Computed values

[evGW@r2SCAN] PbO (lead monoxide) [Pmn21, No. 31], with the lattice vectors of SnO: theoretical band gap = 2.48 eV [measured: unstrained PbO (phase not stated): band gap = 1.9 eV (298 K)]
[HSE12] As2Se3 (arsenic selenide) [C2/m, No. 12]: theoretical band gap = 1.24 eV [measured: As2Se3 (amorphous): optical gap = 1.76 eV (298 K, Tauc gap)]
[DFT-HSE06] Mo2Ni [I4/mcm, No. 140]: bulk modulus = 259 GPa
[HSE12s] LiSr2AsO [P4/mmm, No. 123]: theoretical band gap = 0.51 eV
[DFT-HSE06] InB5P6 [R3]: formation energy = -0.20 eV/atom
[PET-OMat-S (machine-learned potential)] ordered Cs0.5Li0.5I [P4/nmm, No. 129], [001] axis strained uniaxially by +3%: energy relative to the unstrained cell = 2.099 meV/atom, uniaxial stress, positive in tension = 0.479 GPa
[AM05] Hf2SnSb3 [P-4m2, No. 115], (100)-plane biaxial strain: +0.75%: theoretical band gap = 0.00 eV
[M06] BaAgP [P-6m2, No. 187]: theoretical smallest direct gap = 2.035 eV
[DFT-r2SCAN] ordered Sr0.5Ca0.5Cd2Se3 [C2, No. 5]: theoretical band gap = 1.43 eV
[B3LYP] Rb2NaGaI4 [P2/m, No. 10]: theoretical band gap = 4.32 eV
[DFT-HSE06] Au3AsTe4 [I-42m], +1.5% biaxial strain in the (001) plane: density of states within about 0.2 eV of the Fermi level = 0.228 states/eV per atom, energy relative to the unstrained cell = 1.802 meV/atom, mean in-plane stress, positive in tension = 0.652 GPa
[DFT-r2SCAN] ordered Sc0.2In0.6Al0.2N [R3m, No. 160], [1-100] axis strained uniaxially by +2%: theoretical band gap = 0.76 eV
[DFT-PBEsol] CdZnGeO4 [Imma, No. 74], with the lattice vectors of CdZnSnO4: theoretical smallest direct gap = 0.237 eV
[DFT-r2SCAN] Cu3AsTe4 [I-42m]: lattice constant a = 5.983 Å, lattice constant c = 11.85 Å, density = 6.077 g/cm³, mean distance to the nearest neighbour = 2.561 Å
[SG4] Bi2GeS [I-42d, No. 122] (remark: doubtful: it relaxed to a cell whose proportions differ from the given one's by over 8%): formation energy = 0.26 eV/atom
[DFT-PBEsol] KHg2AlS4 [I222, No. 23], 1 GPa: static dielectric constant = 10.9